## Al7BN8 (space group Cm), Fe-on-Al substitution (FeAl), an ordered alloy, on the 4b site with 4 N neighbours at a mean 1.90 Å
DFT (r2SCAN) results
distance from the Fe atom to its nearest neighbour, N (charge -1): 2.01 Å
displacement of the Fe atom from the lattice site (charge -1): 0.10 Å
distance from the Fe atom to its nearest neighbour, N (charge -2): 2.00 Å
displacement of the Fe atom from the lattice site (charge -2): 0.38 Å